DFT results

Crystal	Symmetry	Case	Functional	Remark	Result
monoclinic Ca2AgBiTe4	P2/m	-	r2SCAN+rVV10	-	formation energy -0.95 eV atom⁻¹
orthorhombic MgBe2O3	Pbcn	-	DFT-HSE06	-	calculated bandgap energy 6.99 eV
tetragonal BaBe4As3	P4/mmm	-	DFT-PBEsol	-	volumetric mass density 4.92 g/cm³; decomposition energy (negative if stable) 131 meV per atom; electronic density of states at the Fermi level N(E_F) 0.20 per eV per atom
cubic LiTiIrSn	F-43m	-	DD-r2SCANH with spin-orbit coupling	-	calculated bandgap energy 1.47 eV
rhombohedral YIrH6	R-3m	-	DFT-r2SCAN	-	volumetric mass density 6.97 g/cm³; decomposition energy (negative if stable) 75 meV per atom; energy of cohesion 3.61 eV atom⁻¹
monoclinic LiAl4O5(OH)3	Pm	-	DFT-r2SCAN	without LO-TO splitting	highest-frequency Γ mode without LO–TO splitting 3376 cm-1
orthorhombic PbCdSiS4	Fdd2	-	r2SCAN+rVV10	-	formation energy -0.77 eV atom⁻¹
trigonal BiAlTeO6(0001) surface	P-31c	-	DFT-r2SCAN	may be polar	E_surf 2.38 J/m^2
triclinic Li3SrN3	P1	-	DFT-r2SCAN	-	maximum magnetic moment on an individual atom 0.33 μB
CoGaSn	F-43m	-	DFT-r2SCAN	-	shear modulus of elasticity 46 GPa; Young's modulus E 122 GPa
tetragonal PdAg3H	P4/mmm	-	DFT-r2SCAN	-	volumetric mass density 10.19 g/cm³; decomposition energy (negative if stable) 46 meV per atom; electronic density of states at the Fermi level N(E_F) 0.15 per eV per atom
tetragonal ScMgPt2	P4/mmm	-	r2SCAN+rVV10	-	atomic volume 16.4 A^3/atom
triclinic CuCdSi3Sb5	P1	-	r2SCAN+rVV10	-	shear modulus of elasticity 31 GPa; Young's modulus E 80 GPa
Cd3In2Se6	P-3m1	-	r2SCAN+rVV10	-	magnetic moment 0.00 μB/atom
rhombohedral ordered Sn0.75Ge0.25Te	R3m	temperature: 300	DFT-r2SCAN	-	lattice thermal conductivity along the c axis at 300 K (BTE, r2SCAN) 0.77 W/(m·K)
rhombohedral Mg2Al7O	R-3m	-	DFT-r2SCAN	-	magnetic moment 0.00 μB/atom